LAK on r2SCAN geometries gives an O atom (bonded to 1 In, 1 Ga and 1 Zn at 1.85 to 2.12 Å) in low-density a-InGaZnO4 model with ρ = 4.75 g·cm⁻³ (pristine, quenched model 4) (remark: such values missed their lab check; a learned potential made the glass) a C_Q(¹⁷O) of 5.41 MHz.